Calculated properties

Al1 Ge1 H1 Sr1 (P3m1), (11-20) face, 6.4 Å film
functional: PBE
remark: doubtful: it includes the strain energy of another functional's geometry
surface energy: 0.86 J/m2

In6As3SbP2 (P31m), (10-10) surface, 19.3 Å film
functional: r2SCAN
surface energy: 0.56 J/m2

cadmium sulfide (CdS) (P63/mmc), (10-10) face, 6.6 Å film
functional: PET-OMAD-S+D3(BJ) (machine-learned potential)
surface energy: 0.80 J/m2

RhCuAl4 (I422), (100) surface, 8.9 Å film
functional: PET-MAD-S 1.6 (machine-learned potential)
surface energy: 1.69 J/m2

tantalum niobium oxide (TaNbO5) (Pmn21), (100) face, 7.6 Å film
functional: LDA
surface energy: 0.82 J/m2

ZrO2 (P42/nmc), (100) surface, 9.0 Å film
functional: r2SCAN
remark: doubtful: it includes the strain energy of another functional's geometry
surface energy: 1.62 J/m2
measured: ZrO2 (tetragonal, P42/nmc): mean surface energy 0.9 J/m² (nanostructure, surface enthalpy, nanocrystalline samples, area from XRD crystallite size, oxide melt solution calorimetry)

Re2Ni4GaAl (C2/m), (100) surface, 3.5 Å film
functional: PET-OMat-S (machine-learned potential)
surface energy: 2.12 J/m2

intermetallic In3GaBi4 (I-42m), (001) face, 14.7 Å film
functional: PET-OMat-S (machine-learned potential)
surface energy: 0.14 J/m2

mercury zinc telluride (Hg2ZnTe3) (Imm2), (010) face, 6.9 Å film
functional: PBEsol
remark: doubtful: it includes the strain energy of another functional's geometry
surface energy: 0.20 J/m2

Fe (Fm-3m), (001) face, 13.6 Å film
functional: LDA
remark: doubtful
surface energy: 4.00 J/m2
measured: Fe (phase not stated): mean surface energy 2.1 J/m² (generally measured just below melting point)

cadmium mercury zinc telluride (CdHgZnTe3) (Imm2), (010) face, 6.7 Å film
functional: r2SCAN
surface energy: 0.26 J/m2

intermetallic MnFe3 (P-6m2), (11-20) face, 4.9 Å film
functional: PBEsol
remark: doubtful: the cells may differ in a second way, such as a distortion that only some of them made, so their differences needn't come from the stated change
surface energy: 3.99 J/m2

intermetallic Nb3Co8 (C2/m), (100) face, 8.0 Å film
functional: PBE
surface energy: 2.59 J/m2

SrCaO2 (P-6m2), (11-20) surface, 3.4 Å film
functional: MACE-MPA-0 (machine-learned potential)
surface energy: 0.68 J/m2

fcc Co, (001) face, 15.6 Å film
functional: LDA
remark: doubtful: it includes the strain energy of another functional's geometry
surface energy: 3.21 J/m2
measured: Co (Fm-3m): mean surface energy 2.282 J/m² (high temperature, near melting point)

nickeline (NiAs), (10-10) face, 12.5 Å film
functional: PBEsol
surface energy: 1.02 J/m2